Within MACE-MPA-0+D3(BJ) (machine-learned potential), a neutral As-on-Al antisite (site 4 of 4) in Ga2Al4PAs5 [Cm] (36-atom cell, from the pure elements) is found to have an E_f of 1.62 eV.

Neutral antisite titanium on the tin sublattice in Ti4Mo2AlSn [R-3m] (32-atom supercell, referenced to the pure elements) was studied in PET-OMat-S (machine-learned potential), where its E_f equals 0.90 eV.